Computed values

[r2SCAN+rVV10] initially bare Ge(100), with buckled dimers (p(2×2)), after adsorbing 1.6 S per nm², 1.28 nm² cell (remark: a rebuilt layer, which a real surface needn't reach): mean Bader charge (added S bonded to 3 Ge) = -0.80 e, mean S-Ge bond length (added S bonded to 3 Ge) = 2.445 Å
[r2SCAN+rVV10] Rh(111) slab, initially bare, with F surface coverage of 8.0 atoms per square nanometre, 0.75 nm² supercell (remark: r2SCAN+rVV10's magnetism here may be an artefact): mean Bader charge (added F bonded to 3 Rh, in an fcc hollow) = -0.59 e, mean F-Rh bond length (added F bonded to 3 Rh, in an fcc hollow) = 2.244 Å
[r2SCAN+rVV10] 4H-SiC(0001) with one H per top Si atom, after an uptake of 6.1 HF nm⁻², 0.98 nm² supercell (remark: a rebuilt layer, which a real surface needn't reach; on the hexagonally stacked one of this polytype's two terraces): mean Bader charge (added H bonded to 1 C) = 0.04 e